[HSE] alpha-Al2O3 [R-3c], Ga on Al's site next to Ga on Al's site, charge -1, spin 1/2, about C1 symmetry, nucleus: Al with 6 O at 1.80 to 1.99 Å, 3.72 Å from the atom with the most spin (remark: this charge is never the stable one): aluminum-27 nuclear quadrupole coupling eQV_zz/h = -5.03 MHz, EFG asymmetry (Vxx − Vyy)/Vzz = 0.44, Voronoi atomic spin population ρ = 0.003 electrons, s-projected spin magnetization within the atom's PAW sphere = 0.001 electrons, local p-channel spin population (PAW-sphere projection) = 0.001 electrons